compound	case	functional	remark	result
a-InGaZnO₄ at a low density of 4.75 g/cm³	In atom (neighbours O at 2.10, 2.10, 2.22, 2.23, 2.23 and 2.24 Å; nearest metal Ga at 3.02 Å; 5.2 Å from the defect) at an O vacancy holding one H (charge 0; as H on metal; the missing O was bonded to 1 In, 1 Ga and 1 Zn; nearest metals In at 2.1 Å, Zn at 2.1 Å, Ga at 3.0 Å, Ga at 3.5 Å and Zn at 3.7 Å)	HSE06 on r2SCAN geometries	a learned potential made the glass; this form is never the stable one in HSE06	net s spin on the atom (in its PAW sphere) 0.002 electrons; net p spin on the atom (in its PAW sphere) 0.002 electrons; net d spin on the atom (in its PAW sphere) 0.001 electrons
non-crystalline In–Ga–Zn oxide with [In]:[Ga]:[Zn] = 1:1:2	O atom (neighbours Zn at 1.99 Å (which has 5 O), In at 2.15 Å (6 O), In at 2.16 Å (5 O); 3.19 Å from the defect) at an O vacancy with one H 3.6 Å away (charge 0; as H on metal; the missing O was bonded to 1 In, 1 Ga and 2 Zn; the metals nearest to the vacant site are In at 2.0 Å, In at 2.0 Å, Zn at 2.1 Å, Ga at 2.6 Å and Zn at 3.3 Å)	r2SCAN	a learned potential made the glass; it may ionize in a larger cell; this form is never the stable one in HSE06	net s spin on the atom (in its PAW sphere) 0.005 electrons; net p spin on the atom (in its PAW sphere) 0.035 electrons